Calculated properties

MnCo$_3$Fe$_6$Ni$_6$ in I4mm, No. 107 / HSE (remark: doubtful: it includes the strain energy of another functional's geometry) / mixing energy relative to Mn$_2$Fe$_3$Ni$_3$ and Co$_2$Fe$_3$Ni$_3$ in the P4mm structure 28.49 meV/atom